Calculated properties

Compound & Functional & Remark & Thermochemical threshold energy at 0 K [eV] \\
\hline
appearance of S⁺ from gaseous WS2 under electron impact (co-products: WS + 2 e⁻) & B2GP-PLYP-D3(BJ)//ωB97X-D3(BJ) & not checked against measurements; a ground state's spin is unsure; spin-contaminated & 15.62 \\